DFT results

crystal  space group  theory  remark  enthalpy of mixing ΔH_mix from the C2/m end members SrY2F8 and SrLa2F8 [meV per atom]
SrLaYF8  C2  DFT (r2SCAN)  doubtful: the cell and its end members may not have kept one structure  9.617